Task: estimate the optB88-vdW//rev-vdW-DF2 result for the reaction CH3OH* → CH2OH* + H* on Mo(110) precovered with 6.2 Br per nm² (1.12 nm² cell) (remark: the same calculation in rev-vdW-DF2 missed its lab check on clean surfaces' barriers).
Answer: activation energy from the adsorbed reactant 1.12 eV, E_a,rev (from separately adsorbed products) 1.01 eV and transition-state destabilisation relative to the clean surface, both energies referenced to the gas (positive = less stable) 0.32 eV

Task: estimate the optB88-vdW//rev-vdW-DF2 result for the reaction Ir(CH2CHCHCH2)(Cp)* → Ir(CH2CHCCH2)(Cp)* + H* on Ir(111) (remark: the same calculation in rev-vdW-DF2 missed its lab check).
Answer: activation energy from the adsorbed reactant 0.33 eV and apparent activation energy relative to the gas-phase reactant -0.74 eV

Task: estimate the optB88-vdW//rev-vdW-DF2 result for the RuF dissociation step (RuF(a) → Ru(a) + F(a)) on Ru(0001) with an existing silicon adlayer of 15.7 atoms/nm² (1.02 nm² of surface per periodic cell) (remark: the same calculation in rev-vdW-DF2 missed its lab check on clean surfaces' barriers; the barrier may be too high, as the path starts above the reactants' lowest state; the saddle has no imaginary mode on a rigid slab; the layer is metastable; an earlier saddle may be higher).
Answer: activation energy from the adsorbed reactant 0.49 eV, E_a,rev (from separately adsorbed products) 0.56 eV and transition-state destabilisation relative to the clean surface, both energies referenced to the gas (positive = less stable) -1.41 eV

Q: What does optB88-vdW//rev-vdW-DF2 give for CHC(O)O* dissociation into CO2* and CH* on Rh(211) (remark: the same calculation in rev-vdW-DF2 missed its lab check)?
A: The activation energy from the adsorbed reactant is 0.79 eV.